AgAu2InSb (P3m1), neutral point defect Sb_In, periodic cell with 30 atoms; OFR2; electronic density of states near the Fermi level (within about 0.4 eV) 0.394 states/eV per atom
Al4GaInSe6 (Cm); HSE06+D3; calculated energy band gap 2.1 eV
D03-ordered AlFe3, point defect Ru_Al, on 1 of 8 sublattice sites; v2-sregTM; electronic density of states near the Fermi level (within about 0.4 eV) 0.932 states/eV per atom; spin polarisation near the Fermi level -27.58 %; total spin moment per cell 50.42 μB; maximum spin magnetic moment on a single atom 2.337 μB
Cd7HgS7Se (Cm), neutral S vacancy (site 4 of 5), 32-atom cell, from the pure elements; r2SCAN+D3(BJ)-ATM; ΔE_f 3.1 eV
AlCNb (P4/nmm); GGA-PBEsol; lowest zone-center optical phonon frequency (negative if imaginary) 123.8 cm^-1
AgHf2Nb(110) slab (P4/mmm), slab thickness = 9.5 Å; r²SCAN; electronic density of states near the Fermi level (within about 0.2 eV) 1.022 states/eV per atom
IOPu (P4/nmm), freestanding sheet, 1L nanosheet; HSE12s; magnetization M 1.7 μB/atom
CRh2RuY (Cmmm), point defect Co_Rh, on 1 of 12 sublattice sites; HSE; electronic density of states near the Fermi level (within about 0.4 eV) 0.247 states/eV per atom; spin polarisation near the Fermi level -32.92 %; total spin moment per cell 5.287 μB; maximum spin magnetic moment on a single atom 2.007 μB
BaCuAlSi2 (I-4m2), (100) surface, 4.3 Å film; LDA (remark: doubtful: it includes the strain energy of another functional's geometry); surface formation energy 1.0 J m⁻²
Br6CdMn2 (P-31m), freestanding sheet, thickness of 2 layers; PBEsol+DMFT; largest paramagnetic-state d-shell local moment at long times 4.870 μB; largest unscreened (instantaneous) d-shell local moment 4.883 μB
Nb3Ru5Ti2, (100) thin film, ~13 Å slab cut parallel to {211} of the cubic parent structure, with Co occupying the outermost Ru sites; HISS; E_vac − E_F 4.1 eV
HfNiPt2Si4 (Pm), point defect Al_Si (next to 2 Ni), on 1 of 16 sublattice sites; HSE; ΔE_sub -0.4 eV